{"formula": "bare Si(001)-(2×1) surface, biaxial strain −1.5%", "case": "reaction SiH2Cl2(g) → SiH2Cl* + Cl* (dissociative adsorption; the two halves go to the two atoms of one dimer) at whichever two nearby dimer atoms give the lowest path (bare Si and bare Si), 2.29 nm² supercell", "xc": "r2SCAN+rVV10", "remark": "this method missed its lab check on barriers", "surface reaction barrier from the adsorbed reactant, E_act [eV]": 0.09, "relative energy of the transition state (zero = separated reactants) [eV]": -0.37, "activation energy for the back reaction [eV]": 1.93, "overall reaction barrier, maximum energy rise from any state to a subsequent state [eV]": 0.09}
{"formula": "polar orthorhombic (Pca21) HfO2 with Sr on 3.12% of the cation sites and compensating vacancies on 1.56% of the O sites", "case": "(111) film at +1% biaxial strain, one quasi-random Hf31SrO63 cell, uniform polarization reversal with oxygen crossing the cation planes, through Pbcm", "xc": "DFT-PBEsol", "remark": "the same calculation in r2SCAN+rVV10 missed its lab check; real films switch at far lower fields", "intrinsic switching field from the maximum slope of the energy path, forward [MV/cm]": 20.4, "Ec (intrinsic, max. path slope, backward) [MV/cm]": 18.5}
{"formula": "α-cristobalite SiO2(101) with 4.9 single silanols per nm²", "case": "gain peak (mostly the O-H stretch of hydrogen-bonded OH bonded to Si) in the infrared difference spectrum (after less before, reacting groups only, field normal to the surface, 20 cm-1 line width) of the step Mo(CO)6 → Mo(CO)5* + CO, 1.6 nm² cell", "xc": "r2SCAN+rVV10", "remark": "not checked against measurements; the product may have lower forms", "per-cell gain in infrared absorption intensity, given as that of one equally tall line [km/mol]": 160}
{"formula": "perovskite phase of LaGaO₃", "case": "Pnma symmetry, zero-stress reference cell, pseudo-cubic basis c ≥ b ≥ a, single domain, fixed-cell response at 0 K", "xc": "DFT (LDA)", "remark": "not checked against measurements", "εr along c between E = −1 and +1 MV/cm": 26.6, "induced polarisation along the c axis at 1 MV/cm [μC cm⁻²]": 2.26, "volumetric capacitive energy density at 1 MV cm⁻¹ along c [J/cm³]": 1.13}
{"formula": "hydroxylated bixbyite In2O3(111), with 3.4 bridging OH per nm²", "case": "etch step HCl(g) → Cl (on 1 In) + H (on 1 O) (HCl splitting its H-Cl bond, starting over In and O), cell area 1.78 nm²", "xc": "r2SCAN+rVV10", "calculated Eg of the thin slab before reaction, surface states included [eV]": 1.73, "calculated electronic gap of the thin slab model with surface-bound products, counting surface states [eV]": 1.71}
{"formula": "adsorption structure of Si₂H₆ on unterminated cubic TaN(100), distorted", "case": "intact molecule, surface coverage 0.65 nm^-2", "xc": "vdW-DF2", "remark": "the same calculation in r2SCAN+rVV10 missed its lab check; the clean slab has a lower form in this method; distant slab atoms move, so it may depend on the cell's size; the thin slab distorts; the surface is metastable, as it has a lower form; at best metastable, as a reacted form is lower in r2SCAN+rVV10", "energy of adsorption, negative when adsorption is favorable [eV]": -0.48}
{"formula": "Si(001)-(2×1):H surface, apart from the reacting sites", "case": "reaction SiH2Cl2(g) → SiH2Cl* + Cl* (dissociative adsorption; SiH2Cl goes to the P atom and Cl to the Si atom) at the two atoms of one dimer (bare Si and bare P), 2.36 nm² supercell", "xc": "RPBE//r2SCAN+rVV10", "remark": "r2SCAN+rVV10 missed its lab check on barriers; a barrierless path may exist", "surface reaction barrier from the adsorbed reactant, E_act [eV]": 1.10, "relative energy of the transition state (zero = separated reactants) [eV]": 1.29, "activation energy for the back reaction [eV]": 1.19, "overall reaction barrier, maximum energy rise from any state to a subsequent state [eV]": 1.29}
{"formula": "GaEt3 adsorbed on Si0.5Ge0.5(100)-(2×1), with one Cl on each dimer atom", "case": "intact molecule, surface coverage 0.82 nm^-2", "xc": "r2SCAN+rVV10", "remark": "one random arrangement of the alloy; at best metastable, as a reacted form is lower in r2SCAN+rVV10", "distortion energy of the surface on adsorption [eV]": 0.02, "energy cost of distorting the adsorbate from its free geometry to its adsorbed geometry [eV]": 0.04, "interaction energy between the distorted adsorbate and distorted surface [eV]": -0.62, "nonlocal dispersion contribution to the adsorption energy [eV]": -0.39}
{"formula": "bilayer 3R-WS₂ with stacking sequence AbA-BcB from bottom to top", "case": "sites labeled bottom to top, uppercase for anions and lowercase for cations", "xc": "DFT (LDA)", "remark": "not checked against measurements", "vdW gap d_vdW (atomic plane to atomic plane) [Å]": 2.934, "potential step ΔV (upper minus lower vacuum) [mV]": -79.9, "wavenumber of the rigid-layer shear mode [1/cm]": 19.7, "rigid-layer LBM frequency [1/cm]": 29.6, "VB splitting at K (top two bands) [meV]": 92, "average electrostatic potential at the top-layer atoms relative to the bottom-layer atoms [mV]": -78.7}
{"formula": "Sc at the (10-12)[1-210] symmetric tilt grain boundary in hcp Ru", "case": "1.46 solute atoms per nm²", "xc": "DFT (r2SCAN)", "remark": "this method missed its lab check", "strongest-binding-site segregation energy, relative to the most stable site in bulk Ru (negative if bound) [eV]": -0.85}
{"formula": "cleavage of the Si–N bond of the silicon nitride cluster model Si(NHSiH₃)(OH)₂-NHSiH₃ by H₃PO₄ in aqueous solution", "case": "3 additional explicit water molecules, 1 M etchant, associative mechanism", "xc": "r2SCAN-D4/SMD//B3LYP-D4", "remark": "this method missed its lab check", "Gibbs free energy of association of the separated reactants into the reactant complex at 25 °C [kJ mol⁻¹]": 13.6, "Gibbs energy of activation Δ‡G for TS1 measured from the isolated reactants (formation of the Si-O bond, 25 °C) [kJ mol⁻¹]": 36.3, "ΔG(INT) vs. separated reactants (adduct, 25 °C) [kJ mol⁻¹]": -1.4, "ΔG‡(TS2) with respect to the separated reactants for Si–N bond scission at 25 °C [kJ mol⁻¹]": 13.8, "G_rel of the product complex (25 °C, reference: infinitely separated reactants) [kJ mol⁻¹]": -44.4}
{"formula": "a-TiO₂ with an OH site density of 4.1 sites/nm²", "case": "reaction Ru(tmm)(CO)3 → Ru(tmm)(CO)2* + CO (Ru(tmm)(CO)3 = tricarbonyl(trimethylenemethane)ruthenium) at a full inhibitor layer of acetylacetone (enol) (bound by Hacac + OH* → C5H7O2* + H2O; 2.0 per nm²), in-plane cell area 1.46 nm², pressure of the gas 10 Pa", "xc": "transition-state theory on optB88-vdW//r2SCAN+rVV10", "remark": "not checked against measurements; an unconfirmed saddle; one patch of a glass that a learned potential made; with estimated vibrations", "decadic logarithm of the rate coefficient in s⁻¹ for reaction out of the adsorbed state at 250 °C": -6.3}
{"formula": "H_i in the interfacial region of SiO₂ on Si(111)", "case": "depth of 0.1 Å in amorphous SiO₂ from interface 2, 2 Si neighbor(s) in charge state +1, 1 Si neighbor(s) in charge state -1", "xc": "TASK", "remark": "one site in one model; a metastable level in HSE06; the same calculation in HSE06 missed its lab check", "Fermi energy relative to the Si VBM at which charge states +1 and 0 are equally stable [eV]": 0.70, "Fermi energy relative to the Si VBM at which charge states 0 and -1 are equally stable [eV]": 0.61}
{"formula": "amorphous Ga2O3", "case": "O atom (bonded to 3 Ga; 3.39 Å from the defect) at interstitial H (charge +1; as a hydroxyl; nearest metals Ga at 2.3 Å, Ga at 2.3 Å, Ga at 2.8 Å, Ga at 2.8 Å and Ga at 3.2 Å)", "xc": "HSE06 on r2SCAN geometries", "remark": "such values missed their lab check; a learned potential made the glass; the sign means little, as η is near 1", "¹⁷O C_Q [MHz]": -4.07}
{"formula": "amorphous Si₃N₄ with surface densities of 4.3 NH₂ and 4.3 NH per nm²", "case": "reaction Ru(chd)(CO)3 → RuC9H8O3(NH2)* (in which the surface's Si-N bond parts, with what it took from the surface in brackets; Ru(chd)(CO)3 = tricarbonyl(1,3-cyclohexadiene)ruthenium) at a full inhibitor layer of acetylacetone (enol) (bound by Hacac + NH2* → C5H7O2* + NH3; 3.4 per nm²), in-plane cell area 1.16 nm², pressure of the gas 10 Pa", "xc": "transition-state theory on HSE06-D3(BJ)//r2SCAN+rVV10", "remark": "not checked against measurements; from a constrained structure, not a true saddle; its edge-sharing tetrahedra may be unusually reactive; one patch of a glass that a learned potential made; the final products' energy is unknown; the slab has a lower form; with estimated vibrations", "lg(r_net / s⁻¹) per site, competing pathways excluded, T = 150 °C": -51.9, "lg(r_net / s⁻¹) per site, competing pathways excluded, T = 250 °C": -42.6, "lg(r_net / s⁻¹) per site, competing pathways excluded, T = 350 °C": -36.2}
{"formula": "dissociative attachment process e + ZrBr₃ → Br + ZrBr₂⁻ in the gas phase", "xc": "r2SCAN-D4//ωB97X-D3(BJ)", "remark": "not checked against measurements; a ground state's spin is unsure", "reaction threshold energy from thermochemistry at 0 K [eV]": 3.43}